CaBe2Ge2-type Co2UP2 | DFT (PBEsol) | cell volume per atom 13 Å³ per atom
cubic Zr3As4 (space group I-43d), uniaxial strain ε = -2.4% along [001] | DFT (r2SCAN) | density of states N(E) averaged over approximately EF ± 0.4 eV 0.215 states/eV per atom | elastic strain energy 6.494 meV per atom | uniaxial tensile stress (negative in compression) -4.469 GPa
tetragonal RhTi | EV93 | density of states N(E) averaged over approximately EF ± 0.2 eV 1.272 states/eV per atom | average Fermi velocity 3.559 10⁵ m/s
tetragonal PtIrFe6Ti8 (space group I4/mmm) | DFT (r2SCAN) | lattice constant a 4.152 Å | lattice parameter c 24.72 Å | crystallographic density Dx 8.613 g/cc | average nearest-neighbour interatomic distance 2.558 Å | min. Fe–1NN distance 2.529 Å | distance from Fe to its farthest first-shell neighbor 2.569 Å
triclinic CF5NS2 (space group P-1), P = 4.5 GPa | rev-vdW-DF2 | calculated Eg (direct) 2.748 eV
1T-NbS2 (space group P-3m1) | DFT-LDA | density of states N(E) averaged over approximately EF ± 0.2 eV 0.614 states/eV per atom | average Fermi velocity 4.404 10⁵ m/s
trigonal Pt2SrBaO6 (space group P3m1) | hybrid DFT (HSE06) | calculated Eg (direct) 3.734 eV
Zn7CuO8 (space group P4/mmm), +2% biaxial strain in the (110) plane | DFT (PBEsol) | cell volume per atom 10 Å³ per atom